Calculated properties

## Mg3TeO6 [R-3]
r2SCAN+rVV10, averaged at 300 K results
mean hole effective mass m_h*: 6.41 m_e

## CaNi3P2 [C2/m]
r2SCAN results
G: 79 GPa
elastic modulus (E): 200 GPa

## L21 Ni2NbAl(111) surface, nonmagnetic calculation
r2SCAN results
surface energy γ: 2.22 J m-2

## Zr5TcZn4 [P4/mmm]
r2SCAN results
net spin moment: 0.00 μB per atom